First-principles data

HSE06 ΔSCF gives the mean line of the regular As atoms inside the AlAs in a stack of AlAs/GaAs(001) with the AlAs coherently strained to the substrate (remark: one small model of the interface; includes this model's interface dipole) an As 3d binding energy measured from the GaAs valence-band maximum minus that of gaseous AsH3 measured from the vacuum level of -8.48 eV.

r2SCAN ΔSCF on HSE06 geometries gives an added As atom (bonded to 3 Si at 2.42 to 2.46 Å; 0.6 Å into the Si0.75Ge0.25 from the interface) at a Si dangling bond (backed by three Si) with As in place of the Si (charge 0; 0.6 Å into the Si0.75Ge0.25 from the interface) in a stack of SiO2 on Si0.75Ge0.25(001) strained to Si (remark: atoms' shifts narrowly missed their lab check; one small model of the interface; the alloy is an ordered stand-in) an As 3d binding energy measured from the Si0.75Ge0.25 valence-band maximum minus that of gaseous AsH3 measured from the vacuum level of -7.95 eV.

PBEsol ΔSCF on HSE06 geometries predicts that the mean line of the regular As atoms inside the In0.5Ga0.5As in a stack of In0.5Al0.5As/In0.5Ga0.5As(001) with the In0.5Al0.5As coherently strained to the substrate (remark: one small model of the interface; the alloy is an ordered stand-in) has an As 3d binding energy measured from the In0.5Ga0.5As valence-band maximum minus that of gaseous AsH3 measured from the vacuum level of -8.05 eV.